Simulation summary

Compound	Case	Theory	ε(+1/0) − E$_{v}$ [eV]	E$_{c}$ − ε(+1/0) [eV]	ε(0/-1) − E$_{v}$ [eV]	E$_{c}$ − ε(0/-1) [eV]
beta-GaS	Cl on the S site (ClS)	HSE06	1.69	0.64	1.86	0.47